- Al at the Σ7 (321)[-111] symmetric tilt grain boundary in fcc Cu, substituting for Cu 3.0 Å from the boundary plane, one solute atom per 0.96 nm²: DFT (r2SCAN) (remark: this method missed its lab check) segregation energy from a substitutional site in bulk Cu (negative if bound) 0.00 eV